First-principles data

Formula & Space group & Case & Method & Remark & Result \\
\hline
carbon dangling bond back-bonded to three silicon atoms near the interface of Al₂O₃ with the (0001) face of 4H-SiC & - & 1.0 Å into the 4H-SiC from interface 2, the C face, (000-1), of 4H-SiC against Al2O3, total charge +1, reaction: C-H → bare C + H in a nearby bond & r2SCAN + transition-state theory with a kT/h prefactor & one path at one site in one model; the products have a lower arrangement; the same calculation in HSE06 missed its lab check & log10(k_rev/s⁻¹) with zero-point energy correction at 125 °C -8.2; log10(k_rev/s⁻¹) with zero-point energy correction at 400 °C 0.7 \\
amorphous InGaZnO4 (cooled at 3 K/ps) & - & In atom (neighbours O at 2.08, 2.10, 2.14, 2.22, 2.37 and 2.48 Å; nearest metal Zn at 3.13 Å; 4.07 Å from the defect) at an O vacancy (charge +1; the missing O was bonded to 2 In, 1 Ga and 1 Zn; nearest metals Ga at 1.6 Å, Zn at 2.0 Å, In at 2.1 Å, In at 2.5 Å and Zn at 3.3 Å) & r2SCAN & not checked against measurements; a learned potential made the glass; this method's Ga and In couplings were 30 to 70% too small in two measured radicals; the isotropic part lacks core polarization; this form is never the stable one in HSE06 & ¹¹⁵In isotropic hyperfine coupling constant -43.6 MHz; A_min(¹¹⁵In) (hyperfine principal value of smallest magnitude) -43.1 MHz; principal hyperfine parameter Aii of ¹¹⁵In (second largest in magnitude) -43.4 MHz; strongest principal hyperfine coupling to the indium-115 nucleus -44.2 MHz \\
gas-phase reaction Hf(CH3O)(MeCp)2(CH3) + Si(NH2)4 → Hf(NHSi(NH2)3)(CH3O)(MeCp)(CH3) + MeCpH & - & second reactant: a molecular model of an amino group; surface modeled: silicon nitride; MeCpH: 1-methylcyclopentadiene & PW6B95-D3(BJ)//ωB97X-D3(BJ) & not checked against measurements; the new group bends back onto the metal, which a surface may not allow & ΔH of reaction at 298 K 39.8 kJ/mol \\
Zr(NEtMe)4 adsorbed on bare α-Al2O3(0001) & - & molecularly adsorbed at 0.73 per nm² & HSE06-D3//r2SCAN+rVV10 & not checked against measurements & adsorbate binding energy Eb (more negative = stronger binding) -6.66 eV \\
thermal ALD recipe for Ir on Ir(111) (Ir(Me-amd)(CO)₂ pulse, purge, H₂O₂ pulse, purge) & - & doses: 10 Pa for 2 s then 100 Pa for 10 s, with 5 s purges, Me-amd: N,N'-dimethylacetamidinate & a mean-field microkinetic model on r2SCAN+rVV10//rev-vdW-DF2 (worse than guessing on published processes) & this model missed its lab check; the model has no sink for the precursor's carbon, so any that stays limits growth; no growth of Ir, with solid C favoured; that may be false, as this functional puts deposition too far uphill; not yet steady & net Ir GPC at 100 °C 0.033 atoms/nm² \\
first intermediate on the Si–N cleavage pathway for OH⁻ attack on the SiN_x model cluster Si(NH₂)₂F-NH₂ in water & - & 3 further explicit waters, etchant at 1 mol/L, associative path; at this point: adduct & ωB97M-V/SMD//B3LYP-D4 & - & Wiberg bond index of the Si–N bond to the leaving group 0.69; IAO atomic charge at the Si centre 1.79 e; IAO charge q(N) of the leaving atom -1.00 e; Wiberg bond order of the new Si–O bond 0.52 \\
180° DW on (112̄0) in wurtzite-type Al₀.₅₈₃Sc₀.₂₀₈Y₀.₂₀₈N & - & inversion domain boundary of armchair type, one random atomic arrangement on 240 sites, no configurational averaging & r2SCAN+rVV10 & - & mean bond length dav of Al away from the domain wall 1.928 Å; mean bond length dav of Sc away from the domain wall 2.108 Å; mean bond length dav of Y away from the domain wall 2.276 Å; mean bond length dav of Al in the domain-wall layer 1.923 Å; mean bond length dav of Sc in the domain-wall layer 2.132 Å; mean bond length dav of Y in the domain-wall layer 2.275 Å \\
PdSi & Pnma & Si vacancy & RPBE + transition-state theory with r2SCAN vibrations & the same calculation in r2SCAN missed its lab check on diffusion in compounds & log₁₀ of the defect's own diffusivity parallel to a (cm²/s, not multiplied by defect concentration) at 300 °C -10.2 \\
gas-phase reaction V(NtBu)Me3 → V(NtBu)Me2 + Me & - & - & a collision-limit estimate on PBE0-D3(BJ) & not checked against measurements & upper limit of log10 k∞ (k∞ in s⁻¹) at 200 °C -7.3; upper limit of log10 k∞ (k∞ in s⁻¹) at 300 °C -2.8; upper limit of log10 k∞ (k∞ in s⁻¹) at 400 °C 0.3 \\
a-SiO₂ with an OH site density of 4.1 sites/nm² & - & reaction O-H* + AlMe2(OiPr) → O-AlMe(OiPr)* + CH4 (AlMe2(OiPr) = isopropoxodimethylaluminium) at a full inhibitor layer of acetic acid (bound by AcOH + OH* → C2H3O2* + H2O; 3.4 per nm²), 1.45 nm² periodic slab, gas held at 10 Pa & transition-state theory on rev-vdW-DF2//r2SCAN+rVV10 & not checked against measurements; an unconfirmed saddle; one patch of a glass that a learned potential made; the slab has a lower form; with estimated vibrations & log10 of the first-order rate constant for reaction of the adsorbed species, in s⁻¹, at 250 °C 3.6 \\
oxygen interstitial defect in amorphous In-Ga-Zn oxide of metal composition In:Ga:Zn = 2:3:1 & - & at a site where it rests at charge 0 as a peroxide ion, with O bonded to In at 2.13 Å, In at 2.19 Å, and O bonded to Ga at 2.00 Å, Zn at 2.01 Å, Fermi level at the conduction band minimum, against ½O2 & r2SCAN & a learned potential made the glass; not checked against measurements, and a related check on crystals missed; a single hole may be bound too weakly; one site in one model & E_f (q = -1) 0.63 eV \\
amorphous Si₃N₄ slab bearing 4.3 NH₂ and 4.3 NH per square nanometer of surface & - & etch step (*N)3Si(NH2) + HF(g) → (*N)2SiF(NH2) + *NH (HF breaking the Si-N back bond), initial coordination shell of the reacting Si: 4 N at 1.72, 1.75, 1.77 and 1.77 Å, scissile bond 1.77 Å, supercell area 1.16 nm² & r2SCAN+rVV10 & its edge-sharing tetrahedra may be unusually reactive; one patch of a glass that a learned potential made; one site of one small amorphous model; the surface is metastable, as it has a lower form & change in the slab's outward dipole per simulation cell from the unreacted surface to the products before desorption -0.14 e Å \\
isolated neutral V–Cs diatomic system & - & lowest electronic state identified & scalar-relativistic r2SCAN & - & ΔE from the lowest to the next-lowest electronic configuration found at R = 2.6 Å 0.24 eV; ΔE from the lowest to the next-lowest electronic configuration found at R = 2.8 Å 0.02 eV \\
reaction Al(CH3CH(CH3)O)(N(CH3)2)2* → Al(N(CH3)2)2* + CH3CH(CH3)O* on Al-terminated Al3Ti(110) & - & - & RPBE//rev-vdW-DF2 & this method puts whole depositions too far uphill & reaction energy E_rxn, non-interacting separate adsorbates -0.31 eV \\
Cl transfer from TiCpCl3* to AlI₂* giving TiCpCl2* and AlClI₂* on Al-terminated γ-TiAl(110) & - & - & RPBE//rev-vdW-DF2 & this method puts whole depositions too far uphill; may include the slab's own magnetism & reaction energy E_rxn, non-interacting separate adsorbates -0.40 eV \\
gas-phase dissociative electron attachment e⁻ + TeH(OMe) → TeH⁻ + OCH3 & - & - & CCSD(T)//ωB97X-D3(BJ) & not checked against measurements & thermodynamic threshold (T = 0 K) 0.07 eV \\